{"compound": "gaseous Fe(CO)4(PF3)⁻", "system": "doublet, anion of: tetracarbonyl(trifluorophosphine)iron", "method": "ωB97X-D3(BJ)", "remark": "the ion is at best metastable", "zero-point energy [eV]": 1.150}
{"compound": "gaseous Sn(allyl)Cl3⁺", "system": "doublet, cation of: (allyl)trichlorotin", "method": "ωB97X-D3(BJ)", "zero-point energy [eV]": 2.005}